Calculations on an As dopant on a S site (As_S) (site 3 of 5) in Cd3Mg3S5Te (Cm) (1 in every 15 substituted) with mTASK (remark: doubtful) yield a net magnetic moment of the simulation cell (spin only) of 0.000 μB and a highest spin moment of any atom of 0.156 μB.
With DFT (PBEsol), we obtain for a neutral missing Al atom (V_Al) (site 3 of 4) in Al4GaIn3N8 (Pm) (32-atom host supercell) (remark: doubtful: the moment doesn't fit the electron count, so bands are partly filled on this k-mesh) a net magnetic moment of the simulation cell (spin only) of 2.333 μB and a highest spin moment of any atom of 0.452 μB.
With DFT (PBEsol), we obtain for Ag3As2NO7Sc (Cm) (dopants close together) a net magnetic moment of the simulation cell (spin only) of 2 μB and a highest spin moment of any atom of 0.590 μB.
With DFT (r2SCAN), we obtain for a neutral W self-interstitial (W_i) in NbO10VW2 (P4mm) (28-atom host supercell) a net magnetic moment of the simulation cell (spin only) of 2 μB and a highest spin moment of any atom of 0.714 μB.
Calculations on a neutral missing Ni atom (V_Ni) in FHNiO (R3m) (28-atom host supercell) with MGGAC yield a net magnetic moment of the simulation cell (spin only) of 10 μB and a highest spin moment of any atom of 1.600 μB.
With DFT (PBEsol), we obtain for a P dopant on a Se site (P_Se) (site 1 of 2) in CrFrSe2 (R3m) (1 in every 14 substituted) a net magnetic moment of the simulation cell (spin only) of 20 μB and a highest spin moment of any atom of 3.004 μB.
Calculations on Zn substituting for Al in In5AlN5As (P3m1) (1 in 4) with DFT (PBEsol) (remark: doubtful) yield a net magnetic moment of the simulation cell (spin only) of 0.416 μB and a highest spin moment of any atom of 0.020 μB.
With DFT-LDA, we obtain for a Pb dopant on an In site (Pb_In) (site 1 of 2) in Al3GaIn2P6 (P3m1) (1 in every 6 substituted) (remark: doubtful) a net magnetic moment of the simulation cell (spin only) of 0.019 μB and a highest spin moment of any atom of 0.002 μB.
With DFT-LDA, we obtain for a neutral missing Li atom (V_Li) in Ca2LiO6Re (C2/m) (40-atom host supercell) (remark: doubtful: the moment doesn't fit the electron count, so bands are partly filled on this k-mesh) a net magnetic moment of the simulation cell (spin only) of 0.843 μB and a highest spin moment of any atom of 0.058 μB.
Calculations on a neutral missing F atom (V_F) (next to 6 F and 3 Y) in yttrium fluoride (P-3c1) (24-atom host supercell) with DFT (r2SCAN) yield a net magnetic moment of the simulation cell (spin only) of 1 μB and a highest spin moment of any atom of 0.091 μB.
With DFT (PBEsol), we obtain for Ni substituting for Li (site 2 of 2) in hexagonal LiO (P63/mmc) (1 in 16) a net magnetic moment of the simulation cell (spin only) of 1 μB and a highest spin moment of any atom of 0.666 μB.
Calculations on Ge substituting for Te in ZnTe (F-43m) (1 in 16) with DFT (r2SCAN) (remark: doubtful) yield a net magnetic moment of the simulation cell (spin only) of 0.249 μB and a highest spin moment of any atom of 0.042 μB.
With DFT (r2SCAN), we obtain for an Ir dopant on a Ta site (Ir_Ta) in Ba2LaO6Ta (R-3) (1 in every 4 substituted) a net magnetic moment of the simulation cell (spin only) of 2 μB.
With vdW-DF2, we obtain for a neutral Ba antisite on the La site (Ba_La) in BaLa2O6Ru (R-3) (40-atom host supercell) a net magnetic moment of the simulation cell (spin only) of 9 μB and a highest spin moment of any atom of 1.825 μB.
With AM05, we obtain for a Ba dopant on a La site (Ba_La) in GeLaO5Sc (C2/c) (1 in every 4 substituted) a net magnetic moment of the simulation cell (spin only) of 0.998 μB and a highest spin moment of any atom of 0.578 μB.
With DFT (r2SCAN), we obtain for a neutral missing Al atom (V_Al) (next to 1 As and 3 P) in Al2AsIn2P3 (P3m1) (32-atom host supercell) (remark: doubtful: the moment doesn't fit the electron count, so bands are partly filled on this k-mesh) a net magnetic moment of the simulation cell (spin only) of 1.556 μB and a highest spin moment of any atom of 0.296 μB.